DFT results

Calculations on an iridium atom occupying an indium lattice site in GaInZnO4 in R3m (ordered model, neutral, 1e20 defects/cm³, 300 K, relaxation-time approximation) with r2SCAN + T-matrix and Boltzmann transport (remark: this method missed its lab check; the real, disordered material conducts heat much less well) yield a phonon frequency at 50% cumulative lattice thermal conductivity of 1.7 THz and a MFP below which phonons contribute 50% of the lattice thermal conductivity of 160 nm.